With PBEsol, we obtain for the (10-10) surface of Na2MgSn [P63/mmc] (4.3 Å film) a surface energy of 0.5 J/m².
With MACE-MPA-0 (machine-learned potential), we obtain for the (112̄0) face of rhombohedral VCoNiSi₃ [R3m, rhombohedral] (7.6 Å thin film) a surface energy of 1.7 J/m².
Calculations on the (001) face of orthorhombic Ru₃Rh [Cmcm, orthorhombic] (4.3 Å thin film) with PBEsol (remark: doubtful: it includes the strain energy of another functional's geometry) yield a surface energy of 2.9 J/m².
Calculations on the (100) face of tetragonal zirconium orthogermanate [I4̄m2, tetragonal] (3.8 Å thin film) with PBEsol yield a surface energy of 0.8 J/m².